PBEsol run on non-polar orthorhombic (Pbcn) HfO2 with Al on 12.5% of the cation sites and W on 6.25% of the cation sites, stress-free, one quasi-random Hf26Al4W2O64 cell (remark: not checked against measurements) finished: energy relative to the polar Pca21 phase = -22.2 meV per formula unit
r²SCAN+rVV10 run on monoclinic (P21/c) ZrO2 with S on 6.25% of the anion sites, stress-free, Zr32O60S4 cell (remark: not checked against measurements) finished: energy relative to the polar Pca21 phase = -57.4 meV per formula unit
PBEsol run on HfO2 (monoclinic, P21/c) with anion-site fractions of 3.12% N and 3.12% H, stress-free, Hf32O60N2H2 cell (remark: not checked against measurements) finished: energy relative to the polar Pca21 phase = -75.7 meV per formula unit
PBEsol run on P21/c monoclinic phase of Hf0.25Zr0.75O2 with Sr dopants at 3.12% of cation sites and charge-neutralizing O vacancies at 1.56% of sites, stress-free, one quasi-random Zr24Hf7SrO63 cell (remark: not checked against measurements) finished: energy relative to the polar Pca21 phase = -41.2 meV per formula unit
HSE06 on r²SCAN+rVV10 geometries run on tetragonal (P42/nmc) Hf0.5Zr0.5O2 with Eu on 6.25% of the cation sites and compensating vacancies on 1.56% of the O sites, stress-free, one quasi-random Hf15Zr15Eu2O63 cell (remark: the same calculation in r2SCAN+rVV10 missed its lab check) finished: energy relative to the polar Pca21 phase = 19.8 meV per formula unit
r²SCAN+rVV10 run on P42/nmc tetragonal HfO2, Ho on 18.8% of cation sites, compensating O vacancies on 4.69% of O sites, stress-free, one quasi-random Hf26Ho6O61 cell (remark: this method missed its lab check; the polar phase is strongly distorted; the tetragonal cell is distorted, and is tetragonal only on average; nearer to cubic than to tetragonal) finished: energy relative to the polar Pca21 phase = -52.5 meV per formula unit
PBEsol run on tetragonal (P42/nmc) Hf0.75Zr0.25O2 with Ti on 6.25% of the cation sites, stress-free, one quasi-random Hf23Zr7Ti2O64 cell (remark: the same calculation in r2SCAN+rVV10 missed its lab check) finished: energy relative to the polar Pca21 phase = 48.5 meV per formula unit
r²SCAN+rVV10 run on P21/c monoclinic phase of Hf0.25Zr0.75O2 with Mg dopants at 6.25% of cation sites and charge-neutralizing O vacancies at 3.12% of sites, stress-free, one quasi-random Zr23Hf7Mg2O62 cell (remark: not checked against measurements) finished: energy relative to the polar Pca21 phase = -38.5 meV per formula unit
HSE06 on r²SCAN+rVV10 geometries run on antipolar orthorhombic Pbca Hf0.5Zr0.5O2 with cation fractions of 12.5% yttrium and 6.25% molybdenum, stress-free, one quasi-random Hf13Zr13Y4Mo2O64 cell (remark: not checked against measurements) finished: energy relative to the polar Pca21 phase = 5.7 meV per formula unit
LDA run on monoclinic (P21/c) HfO2 with Y on 3.12% of cation sites and H on 1.56% of anion sites, stress-free, one quasi-random Hf31YO63H cell (remark: not checked against measurements) finished: energy relative to the polar Pca21 phase = -45.9 meV per formula unit
PBEsol run on tetragonal P42/nmc HfO2 with Ca and Nb substituting 6.25% and 12.5% of the cations, respectively, stress-free, one quasi-random Hf26Nb4Ca2O64 cell (remark: the same calculation in r2SCAN+rVV10 missed its lab check; the tetragonal cell is distorted, and is tetragonal only on average) finished: energy relative to the polar Pca21 phase = 38.9 meV per formula unit
PBEsol run on antipolar Hf0.5Zr0.5O2 (orthorhombic, Pbca, No. 61) with cation-site occupancies of 3.12% Al and 3.12% Sc and a compensating O-site vacancy fraction of 1.56%, stress-free, one quasi-random Hf15Zr15AlScO63 cell (remark: not checked against measurements) finished: energy relative to the polar Pca21 phase = -11.3 meV per formula unit